1. ordered HfSe<sub>1.8</sub>Te<sub>0.2</sub> (P3m1, no. 156), chlorine substitutional on selenium (site 1 of 9), 1 in 27: r2SCAN+D3(BJ) substitution energy -0.33 eV
2. Ti2Ga (I4/mmm), W substituting for Ti, 1 in 18: BEEF-vdW density of states within about 0.4 eV of the Fermi level 0.923 states/eV per atom
3. InSnBr3 (R3c), (11-20) surface, 15.9 Å film: HISS (remark: doubtful: it includes the strain energy of another functional's geometry) surface energy 0.06 J/m²
4. K2PbSnAs2 (P3m1): rev-vdW-DF2 mean electron effective mass 0.20 electron masses
5. NbPd (C2/m, no. 12), (100) slab, 13.6 Å film: HSE06 computed band gap 0.00 eV
6. tetragonal Pt<sub>3</sub>Al (P4/mbm, no. 127), beryllium substitutional on platinum (site 3 of 3), 1 in 24: MS-B86bl density of states within about 0.4 eV of the Fermi level 0.483 states/eV per atom
7. CsLiTeCl6 (P312), (11-20) surface, 6.6 Å film: WC (remark: doubtful: it includes the strain energy of another functional's geometry) surface energy 0.20 J/m²
8. Ta<sub>4</sub>MoCr (P4/mmm, no. 123), neutral antisite tantalum on the chromium sublattice, 24-atom cell, from the pure elements: HSE06 (remark: doubtful: it includes the strain energy of another functional's geometry) formation energy -0.32 eV
9. Ga<sub>2</sub>S<sub>2</sub>Te (I4<sub>1</sub>md, no. 109), beryllium substitutional on gallium, 1 in 16: SevenNet-0 (machine-learned potential) substitution energy -0.09 eV
10. ordered Sn<sub>0.5</sub>Ge<sub>0.25</sub>Si<sub>0.25</sub> (P-3m1, no. 164): MACE-MPA-0 (machine-learned potential) elastic constant C44 22.70 GPa, Poisson's ratio (Hill average) 0.326, Vickers hardness (empirical estimate) 2.985 GPa, longitudinal speed of sound in a polycrystal 3.930 km/s, transverse speed of sound in a polycrystal 1.999 km/s, elastic Debye temperature 218.7 K
11. BaI<sub>4</sub> (P-1, no. 2), (100) slab, 5.7 Å film: MS1 (remark: doubtful: it includes the strain energy of another functional's geometry) surface energy 0.10 J/m²
12. MgB (R-3m, no. 166), (11-20) slab, 4.7 Å film: HSE06 work function 3.84 eV